Crystal  Space group  System  Method  Remark  Result
Ca-Cd-Ga compound CaCdGa3  I-4m2, #119  -  DFT-LDA  -  computed bandgap energy 0.00 eV
HfTiPtS6 (hafnium titanium platinum sulfide)  Cm, #8  -  r²SCAN+rVV10  -  mean distance between the titanium site and the 6 closest atoms 2.438 Å
Hf-Ti-Nb-Sn compound HfTiNbSn  P4mm, #99  (001) biaxial strain, ε = +0.8%  r²SCAN  -  volume per atom 19.7 Å³ per atom
Cd3MgS2Te2  Pmm2  -  BLYP+D3  -  computed smallest valence-to-conduction band gap at the same k-point 0.938 eV
Mn-Ni compound Mn3Ni  I4/mmm, #139  at 2 GPa  GGA-PBEsol  doubtful  average DOS within approximately ±0.2 eV of the Fermi level 1.093 states/eV per atom; average Fermi velocity 2.842 10⁵ m/s; spin polarization P close to the Fermi level 32.55 %; largest single-site spin moment (m_max) 1.393 Bohr magnetons
Ag6NiO4 (silver nickel oxide)  P63mc, #186  -  PBE+U  -  ΔHf -0.24 eV per atom
Pt-Ag compound Pt5Ag  P4/mmm, #123  -  MACE-MPA-0 (machine-learned potential)  -  volume per atom 16.0 Å³ per atom
Bi1 N2 Sb1 Sr6  Fm-3m, #225  -  r²SCAN  -  electron effective mass m* 0.22 m₀
SrIn2  P6/mmm  -  GGA-PBEsol  -  ρ_calc 6.093 g/cm3; average nearest-neighbor distance 3.105 Å; cell length a 5.027 Å; length of lattice vector c 3.951 Å; mean distance between the indium site and the 3 closest atoms 2.902 Å
ZrTiS4 (zirconium titanium sulfide)  P2/m, #10  (100) biaxial strain, ε = +1.5%  optB88-vdW  -  strain energy per atom 4.849 meV per atom; mean biaxial stress (tension positive) 2.355 GPa
Nb8Re  I4/mmm  -  GGA-PBEsol  -  C33 296.4 GPa; C44 26.83 GPa; Poisson's ratio (Voigt–Reuss–Hill average) 0.409; longitudinal acoustic velocity (polycrystalline average) 5.017 km/s; vt (polycrystal) 1.970 km/s; Debye temperature from elastic constants 258.1 K
HgZn6Se7 (mercury zinc selenide)  R3m, #160  -  Stillinger-Weber (force field)  -  C44 22.40 GPa; Poisson's ratio (Voigt–Reuss–Hill average) 0.317; longitudinal acoustic velocity (polycrystalline average) 4.077 km/s; vt (polycrystal) 2.112 km/s; Debye temperature from elastic constants 245.8 K